Computed values

| Compound | System | Theory | Remark | Result |
|---|---|---|---|---|
| O interstitial near the amorphous SiO2/amorphous InGaZnO4 interface | 1.2 Å into the amorphous InGaZnO4 from interface 1, bonded to 1 In + 1 O at charge +2, bonded to 2 Ga + 1 In at charge -2 | r2SCAN | one site in one model; a metastable level in HSE06; the glass itself may hold the carrier; not converged with the cell's size; the same calculation in HSE06 missed its lab check | (-1/-2) charge transition level above the a-InGaZnO4 VBM 0.76 eV |
| N on O's site with added F near the interface of amorphous Al2O3 on amorphous InGaZnO4 | 2.5 Å into the amorphous InGaZnO4 from interface 1 | HISS | one site in one model; a metastable level in HSE06; the glass itself may hold the carrier; includes a wider rearrangement of the stack; an unsure charge correction; the same calculation in HSE06 missed its lab check | (+4/+3) charge transition level above the a-InGaZnO4 VBM 3.28 eV |
| interstitial O near the interface of amorphous HfO2 on amorphous InGaZnO4 | 3.2 Å into the amorphous HfO2 from interface 2, bonded to 1 Hf + 1 O at charge +2, bonded to 1 Ga + 2 In + 1 Zn at charge -2 | HISS | one site in one model; a metastable level in HSE06; the defect moves or rebonds away from this site; not converged with the cell's size; its depth differs with its charge; the same calculation in HSE06 missed its lab check | (-1/-2) charge transition level above the a-InGaZnO4 VBM 1.31 eV |